DFT results

rutile GeO2 (space group P42/mnm), Pd_Ge, charge -1, spin 1/2, about C2h symmetry, nucleus: Pd with 6 O at 1.97 to 2.08 Å, part of the defect and with the most spin by r2SCAN on HSE06 geometries (remark: transition-metal guests' couplings missed their lab check; the orbital term is left out, and may be large) → axial ¹⁰⁵Pd hyperfine coupling b (A∥ = a + 2b) -38.6 MHz